Calculated properties

When a Zn atom (bonded to 5 O; 1.57 Å from the defect) at an O vacancy (charge +2; the missing O was bonded to 2 In and 2 Zn; nearest metals Zn at 1.6 Å, Zn at 1.9 Å, In at 2.5 Å, In at 2.6 Å and Ga at 3.0 Å) in amorphous InGaZnO4 cooled from the melt at 270 K/ps is calculated with DFT-r2SCAN (remark: such values missed their lab check; a learned potential made the glass; includes a lasting rearrangement of the glass), the quadrupole coupling C_Q of ⁶⁷Zn is 24.1 MHz and the field-gradient asymmetry η is 0.62.